Computed values

one additional Br atom incorporated in an amorphous Ti37Al27C36 matrix (average over simulation cells, without tunneling correction) was studied in RPBE + harmonic transition-state theory on rescaled r2SCAN geometries and vibrations (remark: not checked against measurements; a most stable site has a host atom moved to another place, and a lower one may have been missed; mostly host atoms move at a saddle, so the prefactor is poor; a site's energy may be too low, if the glass itself settled; the chain of hops may not join up in DFT; the glass itself settled at a site, which makes this unsure; for H in metallic glasses such barriers are mostly above the measured ones; a learned potential made the glass; may be off by several orders of magnitude), where its diffusion coefficient at 25 °C as log₁₀(D/(m²/s)) equals -59.2, its diffusion coefficient at 100 °C as log₁₀(D/(m²/s)) equals -48.7 and its diffusion coefficient at 400 °C as log₁₀(D/(m²/s)) equals -30.1.
Within harmonic transition-state theory on rev-vdW-DF2, the reaction HI* → H* + I* on Si-terminated tetragonal WSi2(112) precovered with 14.5 F per nm² (1.24 nm² cell) (remark: this method missed its lab check on clean surfaces' barriers; the layer has a lower arrangement that the search missed; the surface itself rearranges; counts from the reactant's rearranged layer; the top may be too high, as its layer is in a higher form than the reactant's; may include a further rebuilding of the surface) is found to have a log10(reaction probability per collision from the gas) at 300 °C, site blocking by the layer ignored of -5.7.
An ordered monolayer of the phosphonic acid C12H24F3O3P (R-PO(OH)2 → RPO3H* + ½ H2, R = 12,12,12-trifluorododecyl) on bare Co(0001) (3.81 molecules per nm², 1 per cell) was studied in BEEF-vdW on rev-vdW-DF2 geometries (remark: not checked against measurements; uncertain by about 0.2 μB), where its spin moment change Δm_s of the FM slab on coating equals 0.1 μB per molecule.
Within r2SCAN molecular dynamics, the recoil ejection of O from the surface of TiN (100) (bare starting surface, added oxygen coverage 8.4 nm⁻²) (0.71 nm² slab at 0 K, outermost O with 2 bonds to substrate Ti, launched at 11.04 eV along the outward normal, single run) is found to have a ΔPE at 51.16 fs of 8.40 eV and a ΔPE at 62.3 fs of 8.29 eV.
Within DD-PBE0 on HSE06 geometries, the Ca_Y–Ge_Y complex in cubic yttria (charge +1, spin 1/2, on the Y site with 6 O at a mean 2.28 Å and the Y site with 6 O at a mean 2.28 Å, about C1 symmetry, nucleus: O with 1 Ge at 1.81 Å and 3 Y at 2.46 to 2.68 Å, 2.76 Å from the atom with the most spin) is found to have an a_iso(¹⁷O) of -7.24 MHz, a uniaxial hyperfine constant b of the oxygen-17 nucleus (A∥ = a + 2b) of -8.84 MHz, a ¹⁷O quadrupolar coupling constant C_Q of -6.44 MHz and a ∫(ρ↑ − ρ↓) dV over the atom's Voronoi cell of 0.047 electrons.
A C atom (in a molecule with no bond to the surface; bonded to 3 H and N; one of 4 alike) of intact adsorbed W(NtBu)2(NMe2)2 on α-cristobalite SiO2(101) with OSiMe3 and OH coverages of 2.4 and 2.4 nm⁻² (surface concentration Γ = 0.61 nm⁻²) was studied in PBEsol ΔSCF on r2SCAN+rVV10 geometries (remark: not checked against measurements; one of several forms of this termination), where its C 1s XPS binding-energy shift relative to the C with 3 H neighbours and one N neighbour in gas-phase W(NtBu)2(NMe2)2 equals -0.94 eV.
the reaction SiH3-H + HF2⁻ in water with NH4⁺, breaking the Si-H bond (explicit solvation by 3 extra waters, 1 molar etchant in preassociated form, associative channel) was studied in LC-ωPBE-D3(BJ)/SMD//B3LYP-D4 (remark: this method missed its lab check; the change with temperature is unreliable), where its log₁₀(k_TST/s⁻¹) per bond (80 °C, [preassociated etchant] = 1 M) equals 0.8.
the gas-phase ion-pair formation e⁻ + TiCl3(hfac) → TiCl3⁺ + hfac⁻ + e⁻ (hfac: hexafluoroacetylacetonato) was studied in ωB97M-V//ωB97X-D3(BJ) (remark: not checked against measurements), where its thermochemical threshold at 0 K equals 8.69 eV.
Within r2SCAN meta-GGA, an O atom (bonded to 1 In and 2 Ga; 2.79 Å from the defect) at interstitial H (charge +1; as a hydroxyl; nearest metals Ga at 2.5 Å, In at 2.6 Å, In at 2.8 Å, In at 2.8 Å and In at 3.1 Å) in amorphous mixed oxide of indium, gallium and zinc in the atomic proportions 2:3:1 (remark: such values missed their lab check; a learned potential made the glass) is found to have a ¹⁷O quadrupole coupling C_Q (eQV_zz/h) of 4.99 MHz and a quadrupole asymmetry parameter η of 0.03.
Within HSE06 on r2SCAN geometries, a Zn atom (neighbours O at 1.95, 1.98, 1.99 and 2.09 Å; nearest metal Zn at 2.81 Å; 2.42 Å from the defect) at interstitial H (charge +1; as a hydroxyl; nearest metals Zn at 2.4 Å, Zn at 2.5 Å, Zn at 2.5 Å, Zn at 2.6 Å and Zn at 2.6 Å) in amorphous Ga-Zn-O with Ga:Zn = 1:5 (remark: such values missed their lab check; a learned potential made the glass) is found to have a zinc-67 quadrupolar coupling C_Q of 23.6 MHz and a quadrupole asymmetry parameter η of 0.55.
Within r2SCAN + T-matrix and Boltzmann transport, Cr on In's site in bixbyite In2O3 (Ia-3) (C2-symmetric In site, neutral, 3 unpaired electrons, 1e20 defects/cm³, 300 K, relaxation-time approximation) (remark: this method missed its lab check; leaves out scattering by the defect's spin or reorientation) is found to have a phonon frequency at 50% cumulative lattice thermal conductivity of 1.5 THz and a phonon mean free path (MFP) at which cumulative κ reaches 50% of the total of 120 nm.
Within HSE06 ΔSCF on r2SCAN+rVV10 geometries, a surface O atom (bonded to 2 La, and to C of the adsorbate; 0.9 Å above the adsorbate-free surface's top heavy atom) beside intact adsorbed HCOOH on bare hexagonal La2O3(0001) (coverage 0.83 per nm²) (remark: its lab check passed, but had no case like this; at best metastable, as a reacted form is lower; a bond of the surface opens; a little less sure, as it converged slowly) is found to have an O 1s core-level binding energy (CLBE, from the surface's pre-adsorption vacuum level, aligned to one measured peak) of 535.16 eV.